B3LYP predicts that InSbGeTe₄ [R3m, No. 160] has a calculated smallest direct gap of 1.393 eV.